Task: estimate the HSE06+SOC result for Sr3BN3 in P4/mmm, no. 123.
Answer: undoped Seebeck coefficient with scattering by density of states (600 K) -1047 μV/K

Task: estimate the r2SCAN+SOC result for Cs3BAs2 in C2/c, no. 15.
Answer: undoped Seebeck coefficient with scattering by density of states (900 K) -1100 μV/K

Q: What does r2SCAN+SOC give for Sc2GeS4 in Pnma?
A: The undoped Seebeck coefficient with scattering by density of states (600 K) is 690 μV/K.

Task: estimate the HSE06+SOC result for BeP2 (beryllium phosphide) in P4_12_12, no. 92.
Answer: undoped Seebeck coefficient with scattering by density of states (900 K) -250 μV/K

Task: estimate the HSE06+SOC result for Ba4SrTe5 (barium strontium telluride) in R-3m, no. 166.
Answer: undoped Seebeck coefficient with scattering by density of states (900 K) -325 μV/K

Task: estimate the HSE06+SOC result for RuSbAs in Pmn2_1, no. 31.
Answer: undoped Seebeck coefficient with scattering by density of states (300 K) 147 μV/K, undoped Seebeck coefficient with scattering by density of states (600 K) -113 μV/K and undoped Seebeck coefficient with scattering by density of states (900 K) -167 μV/K

Task: estimate the r2SCAN+SOC result for AuAlS2 (gold aluminum sulfide) in P6_3/mmc, no. 194.
Answer: undoped Seebeck coefficient with scattering by density of states (900 K) -1045 μV/K

Task: estimate the HSE06+SOC result for VFe4AlSi2 (vanadium iron aluminum silicide) in R-3m, no. 166.
Answer: undoped Seebeck coefficient with scattering by density of states (900 K) 780 μV/K